Calculated properties

PBEsol gives MnCuPt8Pd6 (Cmmm) an E_f of -0.11 eV per atom.

HSE06 predicts that Cu4ZnCdPb2Te8 (Amm2) (remark: doubtful: it includes the strain energy of another functional's geometry) has an E_f of -0.28 eV per atom.

SCAN+rVV10 predicts that CsMo₃S₃ (P6₃/m) (remark: doubtful: it includes the strain energy of another functional's geometry) has an E_f of -0.97 eV per atom.

MS-PBEl gives Ba₂Rh (P4₂/mnm) (remark: doubtful: it includes the strain energy of another functional's geometry) an E_f of -0.07 eV per atom.

MACE-MPA-0+D3(BJ) (machine-learned potential) predicts that ordered Hf₀.₅Zr₀.₅S₁.₅Se₀.₅ (C2/m) has an E_f of -1.60 eV per atom.

r²SCAN+rVV10 gives Al₅Co₂NiRu₂ (Amm2) (remark: doubtful: it includes the strain energy of another functional's geometry) an E_f of -0.65 eV per atom.

optB88-vdW predicts that Cl₄NaOTa (C2/m) has an E_f of -2.15 eV per atom.

HSE06 gives Ca₂InIr₂Sn₃ (Cm) (remark: doubtful: it includes the strain energy of another functional's geometry) an E_f of -0.63 eV per atom.

HSE06 predicts that La₃ScZn₄ (P4/mmm) (remark: doubtful: it includes the strain energy of another functional's geometry) has an E_f of -0.31 eV per atom.

r²SCAN gives Cd2ZnHg5S6Se2 (P1) (remark: doubtful: it includes the strain energy of another functional's geometry) an E_f of -0.42 eV per atom.

SevenNet-l3i5 (machine-learned potential) gives Co₂FeMn (I4̄m2) an E_f of -0.01 eV per atom.

BEEF-vdW predicts that ordered YSi₁.₅Ge₁.₅ (C2/m) (remark: doubtful: it includes the strain energy of another functional's geometry) has an E_f of -0.36 eV per atom.

HSE06 gives Gd3Pd3Cd2Sn (Amm2) an E_f of -0.85 eV per atom.

PET-OMAD-S (machine-learned potential) predicts that CIn₅NP₃ (Cm) has an E_f of 0.41 eV per atom.

MACE-MPA-0 (machine-learned potential) predicts that H₅NiSr₂ (I4mm) has an E_f of -0.53 eV per atom.

MS-PBEl gives Cd4SnGe3As8 (C2) an E_f of -0.09 eV per atom.

MACE-MPA-0 (machine-learned potential) predicts that BaLaSi₂Zn₂ (P3̄m1) has an E_f of -0.52 eV per atom.

PBEsol gives Br₆Fr₂KY (Fm3̄m) an E_f of -1.97 eV per atom.

MACE-MPA-0 (machine-learned potential) predicts that Fe2RuIr8 (C2/m) (remark: not the ground state) has an E_f of -0.04 eV per atom.

r²SCAN+rVV10 gives Ge₃NiPt₂Ti₂Zr (Cm) an E_f of -0.91 eV per atom.

r²SCAN+D3(BJ)+SOC predicts that NaPoSe₂ (I4₁/amd) (remark: doubtful: it includes the strain energy of another functional's geometry) has an E_f of -0.61 eV per atom.

r²SCAN+D3(BJ) predicts that ScNbB3 (Cmcm) (remark: doubtful: it includes the strain energy of another functional's geometry) has an E_f of -0.90 eV per atom.

TM gives BaRh2Zn (R-3m) (remark: doubtful: it includes the strain energy of another functional's geometry) an E_f of -0.17 eV per atom.

PBEsol predicts that BaGa₆Mg₂ (Immm) has an E_f of -0.27 eV per atom.